DFT results

Crystal & Symmetry & Case & Method & Remark & Result & experimental value \\
\hline
Ta₂Sc₄C₅ & P2/m & - & DFT (r2SCAN) & - & volume 13.1 Å³ per atom & - \\
Y₅Ce₃O₁₃ & R3̄ & (404̄1) surface plane & PET-MAD, on structures that it relaxed and DFT didn't & on (40−41), nearest to O & barrier to splitting gaseous CH4 by a learned potential, which relaxed the structures 0.36 eV; barrier to splitting adsorbed CH4 by a learned potential, which relaxed the structures 0.68 eV; transition-state energy for splitting CH4 by a learned potential, which relaxed the structures 0.36 eV & - \\
Zn2TiO4 & R-3 & - & hybrid DFT (HSE06) & - & theoretical band gap 5.07 eV & Zn2TiO4 (cubic inverse spinel, Fd-3m): optical gap 3.44 eV (direct Tauc plot, phase assigned within multiphase powder, diffuse reflectance Tauc plot) \\
Mo₂V₂C₃ & C2/m & - & DFT (r2SCAN) & - & density 7.40 g/cm³; energy above competing phases 63 meV/atom; cohesive energy 6.56 eV/atom; states at Fermi level 0.50 per eV per atom & - \\
CuTi₄C₃ & P6₃/mmc & NSP calculation & DFT (r2SCAN) & - & energy of formation -0.75 eV per atom & - \\
Ag4SnGe3P4H12I8Br4 & P1 & - & derived from a search for surface states (r2SCAN) & - & share of the crystal's semilocal gap that the face keeps 100 % & - \\
BiGeTe₃ & P3̄1m & - & r2SCAN+rVV10 & - & bulk modulus 24 GPa & - \\
orthorhombic YLaO₃ & Pnma & - & DFT (r2SCAN) & - & density 6.00 g/cm³; energy above competing phases 16 meV/atom; cohesive energy 7.08 eV/atom & - \\